Compound, Case, Functional, Remark, Harmonic vibrational frequency of the band's lowest mode [cm⁻¹], Harmonic vibrational frequency of the band's highest mode [cm⁻¹]
(110)-oriented silicon with hydrogen surface termination outside the reaction site, "band of the bend of SiH bonded to three Si (mixed with the bend of SiH bonded to Ge and two Si; 2 modes per cell) at the reacting site after the step SiH2Cl2(g) → SiHCl2* + H* (at two bonded surface atoms (bare Ge and bare Ge)), cell area 1.3 nm²", r²SCAN+rVV10, the product may have lower forms, 616, 650